Calculated properties

When SnSi3O8 in No. 12 (-2% uniaxial deformation along [010]) is calculated with DFT (PBE), the a-axis lattice constant is 8.729 Å, the unit-cell edge length b is 5.592 Å, the length of lattice vector c is 4.433 Å, the theoretical density is 5.082 g/cm^3, the mean nearest-neighbour distance is 1.800 Å and the shortest center-to-vertex distance in the Sn coordination polyhedron is 1.998 Å.

When Nb2RuIrO8 in No. 65 is calculated with DFT (PBE), the formation enthalpy is -1.8 eV per atom.